Computed values

MoH₂ [Fm-3m] by PET-MAD-S 1.6 (machine-learned potential) => elastic modulus C44 125.0 GPa, Poisson's ratio from the Hill-averaged bulk and shear moduli 0.263, longitudinal wave velocity of the polycrystalline aggregate 6.761 km s⁻¹, aggregate shear-wave velocity VS 3.834 km s⁻¹, Debye temperature from elastic wave velocities 661.4 K
RbN₃ [P4/mmm] by SCAN => average volume per atom 19 A^3/atom